Simulation summary

Compound	Space group	Theory	Reuss bulk modulus at 300 K from a machine-learning interatomic potential [GPa]
NiBi₂Se	R3̄m	a learned potential, Reuss's bound at 300 K, on a structure that the potential relaxed and DFT didn't	54